Calculated properties

We ran r²SCAN on protactinium rhenium oxide (PaReO6) (R-3, #148) and found that its E_f is -2.53 eV/atom.